Simulation summary

Q: What does DFT-LDA give for AuCd (R-3m) (on the lattice of AuAg)?
A: The near-Fermi-level density of states (DOS, window half-width ≈ 0.2 eV) is 0.271 states/eV per atom and the average Fermi velocity is 12.40 10⁵ m/s.

Task: estimate the r²SCAN result for Ti2W3 (R-3m).
Answer: near-Fermi-level density of states (DOS, window half-width ≈ 0.2 eV) 1.068 states/eV per atom, Drude ħω_p (rms average over x, y and z) 4.873 eV, unscreened plasma energy in the basal plane 4.801 eV, Drude plasma energy ħω_p along the c axis 5.014 eV, mean ρ0 × λ over crystal directions 8.149 10⁻¹⁶ Ω m² and ab-plane ρ × λ 8.344 10⁻¹⁶ Ω m²

Task: estimate the HSE result for Al2TaZn (I4/mmm).
Answer: near-Fermi-level density of states (DOS, window half-width ≈ 0.2 eV) 0.299 states/eV per atom and average Fermi velocity 6.364 10⁵ m/s

Q: What does DFT-LDA give for GeTa3C3Sn (Amm2)?
A: The near-Fermi-level density of states (DOS, window half-width ≈ 0.2 eV) is 0.396 states/eV per atom.